amorphous phase of InGaZnO4 (3 K/ps quench), Zn atom (bonded to 4 O; 2.98 Å from the defect) at an O vacancy holding two H (charge +2; as one H on metal and a hydroxyl; the missing O was bonded to 1 In, 1 Ga and 1 Zn; nearest metals In at 2.0 Å, Ga at 2.0 Å, Zn at 2.5 Å, Zn at 2.9 Å and Ga at 2.9 Å)
functional: LAK on r²SCAN geometries
remark: such values missed their lab check; a learned potential made the glass
⁶⁷Zn NQCC (C_Q): 30.6 MHz